## c-boron nitride, Fe_B, charge +1
r²SCAN results
isotropic on-site force constant of Fe: 41.5 eV/Å²

## gaseous NbF4(PH3), name: tetrafluoro(phosphine)niobium
ωB97M-V//ωB97X-D3(BJ) results
remark: not checked against measurements
adiabatic ionization potential: 7.41 eV